Computed values

crystal, symmetry, system, method, remark, result
CrSnSe4 (chromium tin selenide), "C2/m, No. 12", -, r2SCAN+rVV10, -, exfoliation energy 20.8 meV/Å²; energy cost per atom of exfoliating a layer 83 meV per atom; exfoliation energy from a more stable stacking 21.8 meV/Å²; N(EF) of the monolayer 0.42 per eV per atom; monolayer work function 6.23 eV
ordered Hf0.5Zr0.5O2, "Pc, No. 7", "Mg–W complex (Mg_Hf–W_Hf), ordered alloy", r²SCAN, some electrons of Mg_Hf–W_Hf(-5) may be the host's own; Mg_Hf–W_Hf(-5) may not be converged, trap level Et − Ev (3-/5-) 4.40 eV
ordered AlSb0.25As0.75, "P-43m, No. 215", Sb self-interstitial, HSE, further charges may be stable, trap level Et − Ev (3+/+) 0.19 eV; trap depth Ec − Et (3+/+) 1.17 eV; trap level Et − Ev (+/-) 1.13 eV; trap depth Ec − Et (+/-) 0.23 eV
3C-silicon carbide, "F-43m, No. 216", B–N complex (B_Si–N_C), HSE, -, "pairing energy (Fermi energy at the valence band edge, energy released on pairing) 0.47 eV; pairing energy (Fermi energy at mid-gap, energy released on pairing) 0.87 eV; pairing energy (Fermi energy at the conduction band edge, energy released on pairing) 0.87 eV; pairing energy (neutral defects, energy released on pairing) 2.70 eV"